Relaxed structures from a DFT study of these cases:
- rutile TiO2 with 1 Zn for Ti and 1 interstitial Zn in 8 formula units; lowest arrangement found, stress-free
- anatase TiO2 with 1 Zn for Ti and 1 interstitial Zn in 8 formula units; lowest arrangement found, stress-free

They can include metastable forms, forms that only their symmetry keeps from distorting, and reference structures, such as a clean host or a free molecule. Many lattices were held, and may come from another functional. Learned potentials proposed many of the starting structures, and made any amorphous part.

A crystal, started in the rutile structure (16 O, 7 Ti and 2 Zn atoms), loosely relaxed in PBEsol with the lattice free:
25
Lattice="4.6389 4.7979 -0.0256 4.6417 -4.8018 0.01 -4.6302 0.0245 -5.8823" pbc="T T T"
O 1.332 -3.297 -5.821
O -1.258 3.355 -5.796
Ti 0.079 4.742 -5.842
Ti 2.278 -2.243 -4.518
O 1.007 -0.838 -4.507
O -0.92 0.901 -4.509
O 3.709 0.878 -4.455
O 1.003 3.934 -4.462
Ti 2.331 2.232 -4.431
O 3.37 3.345 -3.227
Ti -0.125 -0.033 -3.062
O 1.351 1.532 -3.067
O 1.376 -3.243 -2.998
Ti 4.828 0.132 -2.98
O 3.288 -1.56 -2.945
Zn 2.817 2.524 -1.566
O 3.688 -3.983 -1.543
Ti 2.205 -2.211 -1.524
O 0.92 -0.883 -1.531
O 5.699 -0.768 -1.546
O 3.786 0.847 -1.55
Zn 4.909 -2.489 -1.438
O 3.348 -1.548 -0.161
Ti 4.641 0.127 -0.06
O 6.015 1.543 -0.076

A crystal, started in the rutile structure (Ti7Zn2O16), loosely relaxed in PBEsol with the lattice free:
{"group": "Cm", "cell": {"a": 9.233, "b": 11.886, "c": 6.561, "beta": 133.65}, "sites": [["O", "2a", 0.3491, 0.5, 0.1606], ["O", "2a", 0.3774, 0, 0.1909], ["O", "2a", 0.3795, 0.5, 0.8084], ["O", "2a", 0.3961, 0, 0.8222], ["O", "4b", 0.0677, 0.3742, 0.6747], ["O", "4b", 0.082, 0.1339, 0.6922], ["O", "4b", 0.1667, 0.3558, 0.3008], ["O", "4b", 0.1777, 0.118, 0.3121], ["O", "4b", 0.3644, 0.2548, 0.1826], ["O", "4b", 0.3865, 0.2518, 0.8132], ["Ti", "2a", 0.403, 0, 0.5161], ["Ti", "4b", 0.3895, 0.1337, 0.0292], ["Ti", "4b", 0.3937, 0.2545, 0.5192], ["Ti", "4b", 0.3955, 0.3766, 0.0045], ["Zn", "2a", 0.1087, 0, 0.5315], ["Zn", "2a", 0.2882, 0.5, 0.4341]]}

A crystal, started in the rutile structure (16 O, 7 Ti and 2 Zn atoms), relaxed in PBEsol with the lattice free:
25
Lattice="5.2115 5.3098 0.0233 4.573 -4.6978 -0.0155 -4.8973 -0.33 -5.7802" pbc="T T T"
O 0.894 -1 -4.551
Ti 2.43 -2.601 -4.503
O -1.016 0.669 -4.541
O 4.027 1.092 -4.39
Ti 2.451 2.77 -4.409
O 1.313 4.225 -4.393
Zn 2.379 0.083 -3.915
O 3.089 -1.571 -3.072
O 1.749 1.719 -3.032
O 1.262 -3.386 -2.943
Zn -0.337 -0.378 -2.918
Ti 5.222 0.627 -2.918
O 3.565 3.492 -2.942
O 5.787 -0.64 -1.594
Ti 2.686 2.657 -1.576
O 3.626 -3.795 -1.469
Ti 2.25 -2.435 -1.517
O 4.002 1.09 -1.544
O 0.964 -0.923 -1.432
Ti 0.305 0.323 -0.214
O 3.333 -1.449 -0.122
Ti 4.604 -0.167 -0.131
O 1.557 1.633 -0.149
O 3.485 3.394 -0.076
O 6.639 2.106 -0.011

A crystal, started in the rutile structure (16 O, 7 Ti and 2 Zn atoms), relaxed in r2SCAN+rVV10 with the lattice free:
25
Lattice="5.0186 5.1887 0.0268 4.5552 -4.7393 -0.0154 -4.7935 -0.2501 -5.8215" pbc="T T T"
O 0.92 -1.033 -4.587
O -0.969 0.707 -4.578
Ti 2.47 -2.593 -4.547
O 3.897 1.022 -4.42
Ti 2.321 2.683 -4.447
O 1.19 4.144 -4.438
Zn 2.306 0.029 -3.724
O 3.151 -1.607 -3.084
O 1.299 -3.384 -2.995
Zn -0.333 -0.307 -2.951
Ti 5.084 0.496 -2.958
O 1.588 1.68 -3.041
O 3.436 3.403 -2.99
O 5.708 -0.715 -1.595
O 3.878 1.001 -1.586
Ti 2.594 2.603 -1.581
O 3.582 -3.844 -1.469
Ti 2.228 -2.459 -1.518
O 0.978 -0.911 -1.49
Ti 0.249 0.269 -0.216
O 3.291 -1.487 -0.117
Ti 4.567 -0.2 -0.118
O 1.502 1.586 -0.142
O 3.442 3.342 -0.103
O 6.385 1.969 -0.038

A crystal, started in the rutile structure (16 O, 7 Ti and 2 Zn atoms), relaxed in r2SCAN+rVV10 with the lattice free:
25
Lattice="4.6105 4.7849 -0.0025 4.6193 -4.7866 0.0181 -4.624 0.0141 -5.9185" pbc="T T T"
O -1.007 0.862 -4.779
Ti 2.466 -2.512 -4.634
O 1.02 -0.937 -4.641
O 0.992 3.888 -4.594
O 3.672 0.771 -4.509
Ti 2.2 2.456 -4.549
O 1.436 -3.34 -3.094
O 3.31 -1.65 -3.113
Zn 2.102 -0.142 -3.063
Zn -0.437 0.079 -3.105
Ti 4.798 0.089 -3.093
O 1.288 1.573 -3.114
O 3.212 3.178 -3.113
O 3.631 0.79 -1.73
O 5.609 -0.911 -1.612
Ti 2.375 2.423 -1.622
Ti 2.286 -2.511 -1.493
O 1.034 -0.956 -1.535
O 3.599 -3.917 -1.434
Ti 0.076 0.053 -0.196
O 1.355 1.473 -0.18
O 3.291 3.2 -0.181
O 3.289 -1.591 -0.113
Ti 4.685 -0.219 -0.082
O 5.959 1.458 -0.11

A crystal, started in the rutile structure (Ti7Zn2O16), relaxed in LDA with the lattice free:
{"group": "Cm", "cell": {"a": 9.111, "b": 11.781, "c": 6.501, "beta": 133.66}, "sites": [["O", "2a", 0.2147, 0.5, 0.67], ["O", "2a", 0.2429, 0, 0.7007], ["O", "2a", 0.2503, 0.5, 0.3207], ["O", "2a", 0.2667, 0, 0.3359], ["O", "4b", 0.0341, 0.3565, 0.8133], ["O", "4b", 0.0475, 0.1184, 0.8273], ["O", "4b", 0.2301, 0.2549, 0.692], ["O", "4b", 0.2563, 0.2515, 0.3253], ["O", "4b", 0.4396, 0.1259, 0.1874], ["O", "4b", 0.45, 0.3667, 0.2007], ["Ti", "2a", 0.2711, 0, 0.0272], ["Ti", "4b", 0.2531, 0.1329, 0.5353], ["Ti", "4b", 0.257, 0.2538, 0.0248], ["Ti", "4b", 0.2575, 0.3763, 0.5094], ["Zn", "2a", 0.1591, 0.5, 0.9471], ["Zn", "2a", 0.4771, 0.5, 0.0388]]}
